Simulation summary

[PET-OMat-S (machine-learned potential)] La4SSe5 (Immm): volume = 31.6 Å³/atom
[HSE] Tl2AlF5 (I4mm): calculated band gap = 5.62 eV
[r²SCAN] ScIrCoB2 (I-4m2), neutral cobalt vacancy (V_Co), supercell size: 25 atoms: mean outward shift of the defect site's first shell of neighbours = 0.184 Å, largest shift of a host atom = 0.184 Å
[GGA-PBEsol] Rb4IrO4 (C2/m): calculated gap between filled and empty levels = 0.291 eV
[LDA] Al3Sc6In2GaN12 (P-1) (remark: doubtful: it includes the strain energy of another functional's geometry): formation energy = -1.48 eV/atom
[DD-RSH-CAM] Rb2NaMnF6 (I4/mmm) (remark: doubtful): calculated widest gap near the Fermi level = 8.700 eV
[GAM] K2IrF6 (P-3m1), neutral F vacancy, 27-atom cell: net spin moment of the cell = 2 μB, largest spin moment on one atom = 0.601 μB
[r²SCAN] Hg4SSe3 (Pmm2), neutral Se-on-S antisite, 32-atom cell: mean outward shift of the defect site's first shell of neighbours = 0.089 Å, largest shift of a host atom = 0.095 Å
[GGA-PBEsol] MgYPd2 (P4/mmm), lead substituting for magnesium (Pb_Mg), 1 in every 8 substituted: density of states within about 0.4 eV of the Fermi level = 0.437 states/eV per atom
[GGA-PBEsol] Sr5Si4, (010)-oriented slab, around 7 angstroms thick, outermost strontium swapped out for lanthanum: work function = 3.31 eV
[WC] BaZnOS (Pca21), (110) surface, 10.2 Å film: ionization energy = 3.77 eV
[HSE12s] Cu4Al (P-3m1), (10-11) surface, 9.0 Å slab: work function = 4.27 eV
[PBEsol+DMFT] Sc2MnTeO8 (Cmmm), selenium substituting for tellurium (Se_Te), 1 in every 4 substituted: largest lasting moment of a d shell in the paramagnet = 3.000 μB, largest instantaneous moment of a d shell = 3.196 μB
[r2SCAN+rVV10] InAl5As5Sb (Pm), selenium substituting for arsenic (Se_As) (site 2 of 5), 1 in every 20 substituted: calculated widest gap near the Fermi level = 1.132 eV, calculated gap between filled and empty levels = 0.000 eV
[PET-OMat-S (machine-learned potential)] Ca2CdSbBi (Cmc21) (remark: without LO-TO splitting): highest zone-center phonon frequency = 214 cm-1
[LDA] TaTi2Fe3As3 (Amm2) (remark: doubtful: it includes the strain energy of another functional's geometry): formation energy = -0.72 eV/atom
[HSE] Zn2Al7 (P-31m), (10-10) surface, 16.9 Å slab (remark: doubtful: it includes the strain energy of another functional's geometry): surface energy = 0.94 J/m2
[WC] Pd4Pt2Ge3 (Amm2) (remark: doubtful: it includes the strain energy of another functional's geometry): formation energy = -0.53 eV/atom
[optB88-vdW] D022 TiAl3, silver substituting for titanium (Ag_Ti), 1 in every 16 substituted: density of states within about 0.4 eV of the Fermi level = 0.449 states/eV per atom
[r2SCAN+SOC] Ti8Ta6Al (R-3), (10-11) surface, 11.8 Å slab (remark: doubtful: it includes the strain energy of another functional's geometry): surface energy = 2.43 J/m2
[r2SCAN+D3(BJ)-ATM] MgP2 (Pna21), selenium substituting for phosphorus (Se_P) (site 2 of 2), 1 in every 16 substituted: calculated widest gap near the Fermi level = 0.728 eV, calculated gap between filled and empty levels = 0.000 eV
[HSE] CdTe (Pnma), (001) surface, 11.5 Å slab: ionization energy = 5.84 eV; vs experiment: CdTe (F-43m): ionisation energy 5.9 eV (photoemission threshold)
[N12] Na2CN2 (C2/m), (010) surface, 4.9 Å slab: ionization energy = 4.03 eV
[rMS-RPBEl] Cu3Sn (P63/mmc), Pt substituting for Sn, 1 in 6: density of states within about 0.4 eV of the Fermi level = 0.310 states/eV per atom